{"formula": "FeIr3", "sg": "P4/mmm", "case": "substitutional Sb on the Ir site (Sb_Ir) (site 2 of 2), 1 in 24", "xc": "HSE06", "remark": "doubtful: it includes the strain energy of another functional's geometry", "substitution energy [eV]": -0.35}